The reaction Ru(chd)(CO)3 → RuC9H8O3(NH2)* (in which the surface's Si-N bond parts, with what it took from the surface in brackets; Ru(chd)(CO)3 = tricarbonyl(1,3-cyclohexadiene)ruthenium) at a full inhibitor layer of butanal (bound by butanal → C4H8O*; 0.9 per nm²) on amorphous Si3N4 with 4.3 NH2 and 4.3 NH per nm² (1.16 nm² cell) was studied in rev-vdW-DF2//r2SCAN+rVV10 (remark: not checked against measurements; its edge-sharing tetrahedra may be unusually reactive; one patch of a glass that a learned potential made; the slab has a lower form), where its apparent activation energy relative to the separated reactants equals 0.55 eV, its transition-state energy relative to the adsorbed state equals 1.25 eV, its ETS(inhibited) − ETS(uninhibited), each at its best site equals -0.39 eV and its energy of the adsorbed products relative to the separated reactants equals 0.19 eV.
The reaction O-H* + WF6 → O-WF5* + HF at a full inhibitor layer of bis(dimethylamino)dimethylsilane (bound by SiMe2(NMe2)2 + H* → SiC4H12N* + C2H7N; 2.1 per nm²), less one molecule per cell, on amorphous SiO2 with 4.1 OH/nm² (1.45 nm² cell) was studied in rev-vdW-DF2//r2SCAN+rVV10 (remark: not checked against measurements; one patch of a glass that a learned potential made; the reference layer relaxed to a lower form; the slab has a lower form), where its apparent activation energy relative to the separated reactants equals 0.79 eV, its transition-state energy relative to the adsorbed state equals 1.11 eV, its ETS(inhibited) − ETS(uninhibited), each at its best site equals 0.59 eV, its energy of the adsorbed products relative to the separated reactants equals 0.52 eV and its reaction energy from the separated reactants to the separated products equals 0.54 eV.
Within r2SCAN+rVV10, the reaction [C4H7O]* + Hf(MeCp)2Me(OMe) → Me* + [C4H7O]Hf(MeCp)2(OMe)* (Hf(MeCp)2Me(OMe) = methoxo(methyl)bis(methylcyclopentadienyl)hafnium) at a full inhibitor layer of butanal (bound by butanal → C4H7O* + ½ H2; 3.8 per nm²), less one molecule per cell, on bare Ru(0001) (1.57 nm² cell) (remark: not checked against measurements; an unconfirmed saddle) is found to have an apparent activation energy relative to the separated reactants of -0.32 eV and a transition-state energy relative to the adsorbed state of 0.87 eV.
Within optB88-vdW//r2SCAN+rVV10, the reaction CoCp2 → Co(C5H5)* + C5H5* (CoCp2 = bis(cyclopentadienyl)cobalt) at a full inhibitor layer of aniline (bound by aniline → C6H6N* + ½ H2; 2.0 per nm²), less one molecule per cell, on clean Co(0001) (1.47 nm² cell) (remark: not checked against measurements; from a constrained structure, not a true saddle) is found to have an apparent activation energy relative to the separated reactants of -0.41 eV, a transition-state energy relative to the adsorbed state of 0.77 eV and an ETS(inhibited) − ETS(uninhibited), each at its best site of 0.42 eV.
The reaction Si-O + HF → Si-F + H-O of one molecule with one Si-O bond in organosilicate glass (SiCOH) with one methyl group to three Si (modelled as Si30C10O55H30) (at one 1.61 Å bond picked as typical, with the attacked Si bonded to 4 O, and the leaving O to 2 Si at an angle of 132° to the bond) was studied in PBE0-D3(BJ) on r2SCAN+rVV10 geometries (remark: barely checked against measurements; the glass is a bond-switching model; probably about 0.2 eV too low, to judge by coupled cluster on molecules; the highest of 2 saddles), where its reaction barrier measured from the free molecule and the empty glass equals 1.09 eV and its Ea (from the molecule's lowest state next to the bond) equals 1.46 eV.
Within HSE06-D3(BJ)//r2SCAN+rVV10, the reaction [C5H13O2Si]* + Ru(tmm)(CO)3 → [C5H13O2Si]Ru(tmm)(CO)2* + CO (Ru(tmm)(CO)3 = tricarbonyl(trimethylenemethane)ruthenium) at a full inhibitor layer of trimethoxy(propyl)silane (bound by Si(nPr)(OMe)3 + H* → SiC5H13O2* + CH4O; 1.6 per nm²) on amorphous Ta2O5 with 4.7 OH per nm² (1.27 nm² cell) (remark: not checked against measurements; an unconfirmed saddle; one patch of a glass that a learned potential made; the slab has a lower form) is found to have an apparent activation energy relative to the separated reactants of 1.23 eV and a transition-state energy relative to the adsorbed state of 1.98 eV.
Within ωB97M-V//r2SCAN+rVV10, the reaction O-[C4H12NSi]* + MoO2Cl2 → O-MoOCl2(O[C4H12NSi])* at a full inhibitor layer of bis(dimethylamino)dimethylsilane (bound by SiMe2(NMe2)2 + H* → SiC4H12N* + C2H7N; 1.8 per nm²), less one molecule per cell, on amorphous Al2O3 with 7.2 OH/nm² (1.11 nm² cell) (remark: not checked against measurements; an unconfirmed saddle; one patch of a glass that a learned potential made; other bonds change too; the slab has a lower form) is found to have an apparent activation energy relative to the separated reactants of -0.22 eV and a transition-state energy relative to the adsorbed state of 1.18 eV.
Within optB88-vdW//r2SCAN+rVV10, the reaction Hf(OtBu)4 → Hf(OtBu)3* + OtBu* (Hf(OtBu)4 = tetrakis(tert-butoxo)hafnium) at a full inhibitor layer of acetylacetone (enol) (bound by Hacac → C5H7O2* + ½ H2; 2.7 per nm²) on bare W(110) (1.48 nm² cell) (remark: not checked against measurements; from a constrained structure, not a true saddle; the inhibitors move aside, over an unknown barrier) is found to have an apparent activation energy relative to the separated reactants of 3.56 eV, a transition-state energy relative to the adsorbed state of 4.69 eV and an ETS(inhibited) − ETS(uninhibited), each at its best site of 5.98 eV.
Within rev-vdW-DF2//r2SCAN+rVV10, the reaction [C5H7O2]* + Hf(MeCp)2Me(OMe) → Me* + [C5H7O2]Hf(MeCp)2(OMe)* (Hf(MeCp)2Me(OMe) = methoxo(methyl)bis(methylcyclopentadienyl)hafnium) at a full inhibitor layer of acetylacetone (enol) (bound by Hacac + OH* → C5H7O2* + H2O; 3.3 per nm²) on amorphous HfO2 with 6.7 OH/nm² (1.19 nm² cell) (remark: not checked against measurements; an unconfirmed saddle; one patch of a glass that a learned potential made) is found to have an apparent activation energy relative to the separated reactants of 1.48 eV and a transition-state energy relative to the adsorbed state of 2.15 eV.
The reaction [C4H7O]* + Ru(EtCp)(dmpd) → dmpd* + [C4H7O]Ru(EtCp)* (Ru(EtCp)(dmpd) = (2,4-dimethylpentadienyl)(ethylcyclopentadienyl)ruthenium) at a full inhibitor layer of butanal (bound by butanal → C4H7O* + ½ H2; 5.6 per nm²) on bare TiN(100) surface (1.78 nm² cell) was studied in rev-vdW-DF2//r2SCAN+rVV10 (remark: not checked against measurements; from a constrained structure, not a true saddle), where its apparent activation energy relative to the separated reactants equals 5.97 eV and its transition-state energy relative to the adsorbed state equals 6.48 eV.
Within PBE0-D3(BJ) on r2SCAN+rVV10 geometries, the reaction Si-CH3 + H2S → Si-SH + CH4 of one molecule with one Si-CH3 bond in amorphous Si36N22C28H54 (SiCN:H, [H] = 39 at.%) (at one 1.88 Å bond picked for a low transition state, with the attacked Si bonded to 1 N and 3 C, and the leaving C to 3 H and 1 Si at angles of 106°, 112° and 116° to the bond) (remark: barely checked against measurements; the glass is a bond-switching model; probably about 0.2 eV too low, to judge by coupled cluster on molecules) is found to have a reaction barrier measured from the free molecule and the empty glass of 1.54 eV and an Ea (from the molecule's lowest state next to the bond) of 1.97 eV.
Within HSE06-D3(BJ)//r2SCAN+rVV10, the reaction [C6H6N]* + Hf(NMe2)4 → NMe2* + [C6H6N]Hf(NMe2)3 (Hf(NMe2)4 = tetrakis(dimethylamido)hafnium) at a full inhibitor layer of aniline (bound by aniline + OH* → C6H6N* + H2O; 4.2 per nm²) on native copper oxide modeled as Cu2O(100) with 5.6 bridging OH nm⁻² (1.43 nm² cell) (remark: not checked against measurements; a surface atom is drawn up, over an unknown barrier; an inhibitor lifts off the surface, over an unknown barrier; from a constrained structure, not a true saddle) is found to have an apparent activation energy relative to the separated reactants of 3.68 eV and a transition-state energy relative to the adsorbed state of 4.43 eV.
The reaction Si-O + NH3 → Si-NH2 + H-O of one molecule with one Si-O bond in Al2SiO5 (amorphous) (at one 1.61 Å bond picked as typical, with the attacked Si bonded to 4 O, and the leaving O to 1 Si and 1 Al at an angle of 150° to the bond) was studied in rev-vdW-DF2 on r2SCAN+rVV10 geometries (remark: barely checked against measurements; a learned potential made the glass; other bonds change too; probably about 0.2 eV too low, to judge by coupled cluster on molecules; the search is unsure in glasses with a metal; the highest of 2 saddles; the attacked bond doesn't fully break; a higher saddle may lie on the way), where its reaction barrier measured from the free molecule and the empty glass equals 2.53 eV.
Within PBE0-D3(BJ) on r2SCAN+rVV10 geometries, the reaction B-C + HF → B-F + H-C of one molecule with one B-C bond in amorphous SiBCN with 8 at.% H (Si28B24N54C8H10 model) (at one 1.61 Å bond picked as typical, with the attacked B bonded to 2 N and 1 C, and the leaving C to 1 B and 3 Si at angles of 102°, 110° and 132° to the bond) (remark: barely checked against measurements; the glass is a bond-switching model; this glass's gap and easiest reactions may be those of defects; probably about 0.2 eV too low, to judge by coupled cluster on molecules) is found to have a reaction barrier measured from the free molecule and the empty glass of 1.47 eV and an Ea (from the molecule's lowest state next to the bond) of 2.12 eV.
Within PBE0-D3(BJ) on r2SCAN+rVV10 geometries, the reaction Si-O + H2O → Si-OH + H-O of one molecule with one Si-O bond in amorphous CaMgSi2O6 (at one 1.68 Å bond picked as typical, with the attacked Si bonded to 4 O, and the leaving O to 2 Si and 1 Ca at angles of 89° and 124° to the bond) (remark: barely checked against measurements; a learned potential made the glass; other bonds change too; probably about 0.2 eV too low, to judge by coupled cluster on molecules; the search is unsure in glasses with a metal; includes a lasting rearrangement of the glass) is found to have a reaction barrier measured from the free molecule and the empty glass of 1.61 eV.
The reaction [C4H9S]* + HfCl4 → Cl* + [C4H9S]HfCl3* at a full inhibitor layer of butanethiol (bound by BuSH → C4H9S* + ½ H2; 5.9 per nm²), less one molecule per cell, on clean Mo(110) (1.54 nm² cell) was studied in rev-vdW-DF2//r2SCAN+rVV10 (remark: not checked against measurements; the top may be a constrained point on the way into the layer), where its apparent activation energy relative to the separated reactants equals 1.47 eV.